Formula, Symmetry, Functional, Result
tetragonal InPt7Ca2P3, I-4m2, DFT-r2SCAN, absolute value of eQV_zz/h at the indium nucleus 40.2 MHz; frequency of the uppermost In NQR line 6.69 MHz
orthorhombic Zn5CuSc6, Cmmm, DFT-r2SCAN, unscreened Drude plasma energy 4.43 eV; minimum Drude plasma frequency over polarization directions 4.33 eV; lowest bulk plasmon energy 13.32 eV; solar-weighted absorptance of an optically thick sample 48 %; daylight transmittance of a 10 nm film 31 %; energy width ΔE of the hyperbolic window 0.00 eV
NdCuAl3, I4mm, DFT-r2SCAN, mean atoms-in-molecules (AIM) charge on Nd 1.38 e; mean atoms-in-molecules (AIM) charge on Cu -2.39 e; mean atoms-in-molecules (AIM) charge on Al 0.34 e
tetragonal AlHfIr2, P4/mmm, DFT-r2SCAN, per-atom electron population of the occupied Ir(5d) states 8.0; centre of gravity of the occupied Ir 5d states with respect to the Fermi energy -3.65 eV; per-atom electron population of the occupied Hf(5d) states 3.0; centre of gravity of the occupied Hf 5d states with respect to the Fermi energy -4.23 eV; per-atom electron population of the occupied Al(3p) states 2.3; centre of gravity of the occupied Al 3p states with respect to the Fermi energy -4.56 eV